baddeleyite-type hafnium dioxide, $\mathrm{H_{i}}$-$\mathrm{H_{i}}$, charge -1, spin 1/2, about Ci symmetry, nucleus: O with 4 Hf at 2.13 to 2.24 Å, 4.08 Å from the atom with the most spin, mean of 2 alike; r2SCAN on HSE06 geometries (remark: this charge is never the stable one; in a test radical the isotropic part was over 25% off the all-electron value); a$_{iso}$(¹⁷O): -3.69 MHz; anisotropic part b of the ¹⁷O hyperfine interaction (A∥ = a$_{iso}$ + 2b): -0.78 MHz